Calculated properties

DFT-r2SCAN run on reduced-density amorphous InGaZnO4 (ρ = 5.24 g cm⁻³), In atom (with a share of the trapped electrons; neighbours O at 2.06, 2.14 and 2.17 Å; nearest metal In at 2.84 Å; 1.57 Å from the defect) at an O vacancy with one H 4.2 Å away (charge -1; as H on metal; the missing O was bonded to 2 In and 1 Zn; the metals nearest to the vacant site are In at 1.6 Å, In at 1.8 Å, Zn at 2.2 Å, Zn at 2.6 Å and In at 3.4 Å) (remark: such values missed their lab check, which had only other elements; a learned potential made the glass; metals trap two of the electrons, and in HSE06 such forms are almost never as stable as charge +1) finished: nuclear quadrupole interaction constant C_Q(¹¹⁵In) = 294 MHz, quadrupolar asymmetry parameter η_Q = 0.30
DFT-r2SCAN run on amorphous In-Ga oxide (In:Ga = 2:1), In atom (neighbours O at 2.14, 2.14, 2.15, 2.17, 2.21 and 2.44 Å; nearest metal Ga at 3.18 Å; 2.62 Å from the defect) at interstitial H (charge +1; as a hydroxyl; nearest metals In at 2.5 Å, In at 2.6 Å, In at 2.8 Å, Ga at 2.8 Å and In at 3.1 Å) (remark: such values missed their lab check, which had only other elements; a learned potential made the glass) finished: nuclear quadrupole interaction constant C_Q(¹¹⁵In) = 132 MHz, quadrupolar asymmetry parameter η_Q = 0.36
LAK on r2SCAN geometries run on amorphous InGaZnO_x (In/Ga/Zn molar ratio 3/1/1), In atom (bonded to 6 O at 2.11 to 2.30 Å), melt-quench model no. 5, without defects (remark: such values missed their lab check, which had only other elements; a learned potential made the glass) finished: nuclear quadrupole interaction constant C_Q(¹¹⁵In) = 161 MHz
HSE06 on r2SCAN geometries run on amorphous InGaZnO_x (In/Ga/Zn molar ratio 1/3/2), In atom (bonded to 5 O; 3.95 Å from the defect) at an O vacancy (charge 0; the missing O was bonded to 2 Ga and 1 Zn; nearest metals Ga at 1.5 Å, Ga at 1.5 Å, Zn at 2.0 Å, Ga at 2.9 Å and Zn at 3.5 Å) (remark: such values missed their lab check, which had only other elements; a learned potential made the glass) finished: nuclear quadrupole interaction constant C_Q(¹¹⁵In) = 287 MHz
LAK on r2SCAN geometries run on amorphous In-Zn-O with In:Zn = 1:2, In atom (bonded to 5 O; 3.94 Å from the defect) at an O vacancy (charge +2; the missing O was bonded to 2 In and 2 Zn; nearest metals Zn at 2.1 Å, Zn at 2.3 Å, In at 2.4 Å, In at 2.4 Å and Zn at 2.8 Å) (remark: such values missed their lab check, which had only other elements; a learned potential made the glass; includes a lasting rearrangement of the glass) finished: nuclear quadrupole interaction constant C_Q(¹¹⁵In) = 163 MHz
LAK on r2SCAN geometries run on amorphous In-Zn-O with In:Zn = 5:1, In atom (bonded to 5 O; 3.48 Å from the defect) at an O vacancy (charge 0; the missing O was bonded to 3 In; nearest metals In at 1.7 Å, In at 1.8 Å, In at 2.1 Å, In at 3.5 Å and In at 3.8 Å) (remark: such values missed their lab check, which had only other elements; a learned potential made the glass; it may ionize in a larger cell) finished: nuclear quadrupole interaction constant C_Q(¹¹⁵In) = -420 MHz
LAK on r2SCAN geometries run on amorphous In-Ga-O with In:Ga = 1:1, In atom (bonded to 5 O; 3.56 Å from the defect) at an O vacancy (charge +2; the missing O was bonded to 1 In and 2 Ga; nearest metals Ga at 2.1 Å, In at 2.3 Å, Ga at 2.4 Å, Ga at 3.0 Å and In at 3.5 Å) (remark: such values missed their lab check, which had only other elements; a learned potential made the glass) finished: nuclear quadrupole interaction constant C_Q(¹¹⁵In) = -240 MHz
LAK on r2SCAN geometries run on amorphous In-Ga oxide (In:Ga = 1:2), In atom (bonded to 5 O; 3.65 Å from the defect) at an O vacancy holding two H (charge 0; as two H on metals; the missing O was bonded to 1 In and 2 Ga; nearest metals Ga at 2.0 Å, Ga at 2.2 Å, In at 2.3 Å, Ga at 2.8 Å and Ga at 3.5 Å) (remark: such values missed their lab check, which had only other elements; a learned potential made the glass) finished: nuclear quadrupole interaction constant C_Q(¹¹⁵In) = 322 MHz